Calculated properties

When the (231) face of tetragonal Mn5Al8 [I4/m] is calculated with PET-MAD, on structures that it relaxed and DFT didn't (remark: on (231), O next to Al, H to Mn), the co-adsorption energy of neighbouring H2O fragments from a machine-learning interatomic potential at its own optimised geometries is -0.93 eV.
When the (2-1-11) surface of SrCa2Al6C6 [P-31m] is calculated with PET-MAD, on structures that it relaxed and DFT didn't (remark: on (2−1−11), O next to Ca and Sr, H to C), the co-adsorption energy of neighbouring H2O fragments from a machine-learning interatomic potential at its own optimised geometries is -1.50 eV.
We ran PET-MAD, on structures that it relaxed and DFT didn't on the (001) face of monoclinic Li2IrO3 [P2_1/m] (remark: on (001), O next to Li, H to O) and found that its co-adsorption energy of neighbouring H2O fragments from a machine-learning interatomic potential at its own optimised geometries is -0.83 eV.